Fm-3m TiN(100) on Pm-3m RbAu(110), fit 2; r2SCAN+rVV10 with HSE06 band edges (remark: this method failed a lab check: a barrier's change between two metals on one substrate); electron barrier: -0.179 eV; hole barrier: 0.359 eV